First-principles data

formula  symmetry  case  functional  result
TaHfSi  Ima2  -  PET-MAD-S 1.6 (machine-learned potential)  E_form -0.69 eV per atom
SnPbTeSe  Pm  1 + 1 superlattice  hybrid DFT (HSE06)  average volume per atom 32.5 A^3/atom